Simulation summary

| Compound | Symmetry | experimental value | Method | D_calc [g/cm³] | Energy relative to the most stable decomposition products [meV atom⁻¹] | Cohesive energy [eV per atom] |
|---|---|---|---|---|---|---|
| rhombohedral Sr6CaZr(BO3)6 | R-3 | - | r²SCAN | 4.11 | -2 | 6.47 |
| FeSi-type OsSi | P213 | density 13.71 g/cm³ (FeSi type) | r²SCAN | 13.46 | -2 | 6.77 |